Calculated properties

## baddeleyite (ZrO2), F_O-F_O complex, charge +1, spin 1/2, on the O site with 3 Zr at a mean 2.09 Å and the O site with 3 Zr at a mean 2.09 Å, about C1 symmetry, nucleus: Zr with 5 O at 2.11 to 2.20 Å and 2 F at 2.21 Å, with the most spin
r²SCAN on HSE06 geometries results
remark: not checked against measurements
⁹¹Zr quadrupole coupling constant CQ: -35.3 MHz